DFT results

At the WC level, Al2SiSe in I-42d (at a pressure of 4 GPa) shows a calculated smallest direct gap of 1.149 eV.

According to Stillinger-Weber (force field), CdHg4Se5 in I-4 has a shear modulus (Hill average) of 20.95 GPa, a Young's modulus (Hill average) of 55.41 GPa, an elastic constant C11 of 76.51 GPa, an elastic constant C12 of 38.12 GPa, an elastic constant C13 of 41.33 GPa and an elastic constant C33 of 73.31 GPa.

At the DFT-r2SCAN level, intermetallic CrRh in Pmma (shear strain of +5.4% between the [010] and [001] directions) shows a density of states within about 0.2 eV of the Fermi level of 1.033 states/eV per atom, a mean Fermi velocity of 3.435 10⁵ m/s, an energy relative to the unstrained cell of 12.28 meV/atom and a shear stress of 5.675 GPa.

At the DFT (LDA) level, intermetallic MnPt6Zn in P4/mmm (remark: doubtful: it includes the strain energy of another functional's geometry) shows a formation energy of -0.26 eV per atom.

According to PET-OMAD-S (machine-learned potential), LaAgZn2Si (lanthanum silver zinc silicide) in Imm2 has a formation energy of -0.43 eV per atom.

At the r²SCAN+rVV10 level, intermetallic IrCo4Ni3 in P3m1 shows a density of states within about 0.2 eV of the Fermi level of 0.951 states/eV per atom, a spin polarisation near the Fermi level of -59.68 % and a largest spin moment on one atom of 1.963 μB.

At the DFT-r2SCAN level, ordered Sn0.5Ge0.3Si0.2 in Imm2 shows a density of states within about 0.2 eV of the Fermi level of 0.050 states/eV per atom.

According to DFT-HSE06, Al6N3P2As in Pmm2 (at a pressure of 8 GPa) has a calculated band gap of 0.00 eV.